First-principles data

formula  space group  theory  density of electronic states g(E) within roughly 0.2 eV on either side of the Fermi level [states/eV per atom]
ZnPb<sub>3</sub>S<sub>2</sub>Te<sub>2</sub>  P4/mmm  PBE  0.258